With HSE06+D3(BJ), we obtain for rhombohedral Se in R-3 a theoretical energy band gap of 2.05 eV. In the lab, Se (R-3) shows a band gap of 1.9 eV (rhombohedral (Se6 rings)).
With LDA, we obtain for trigonal PbCaSO6 in P312 a theoretical energy band gap of 1.59 eV.
Calculations on cubic intermetallic MgTiRhAl in F-43m with PBEsol (remark: without LO-TO splitting) yield a highest Γ-point phonon frequency of 367 cm^-1.
Calculations on cubic sodium lutetium ruthenium hydride (NaLuRuH6) in F-43m (+6.75% shear strain between [110] and [001]) with PBEsol+DMFT yield a maximum long-time d-shell magnetic moment in the paramagnetic phase of 0.039 Bohr magnetons and a max. instantaneous d moment of 1.280 Bohr magnetons.